Calculations on tris(acetylacetonato)ruthenium adsorbed on a full inhibitor layer of (dimethylamino)trimethylsilane (bound by SiMe3(NMe2) + H* → SiC3H9* + C2H7N; 0.7 per nm²) on methylated amorphous SiO2 (a model of SiOCH), with 2.8 Si-CH3 and 1.4 OH per nm² (1.45 nm² cell) with r²SCAN+rVV10 (remark: crowded by its periodic images; one patch of a glass that a learned potential made; the slab may have a lower form) yield a shortest distance from the molecule's O to the surface's H of 2.59 Å, a height of the precursor Ru atom above the topmost heavy atom of the undisturbed layer of 0.4 Å and a q_Bader of the adsorbed molecule of 0.00 e.